| crystal | symmetry | case | method | remark | result |
|---|---|---|---|---|---|
| TiSiC2 | P3m1, #156 | uniaxially strained by -0.5% along [0001] | DFT (PBEsol) | doubtful | average ε∞ 13.97 |
| HfZr2SnO8 | Amm2, #38 | - | mBJ | - | theoretical minimum direct band gap 4.137 eV |
| PdTaNbSe6 | Cm, #8 | biaxial ε∥ = +1.5%, (001) plane | rVV10 | - | density of electronic states g(E) within roughly 0.2 eV on either side of the Fermi level 0.165 states/eV per atom; total energy per atom referenced to zero strain 3.115 meV per atom; ⟨σ∥⟩ (tension positive) 1.385 GPa |
| Pt3Zn5 | Pmm2 | +0.75% biaxial strain in the (001) plane | DFT (PBE) | - | theoretical band gap Eg 0.00 eV |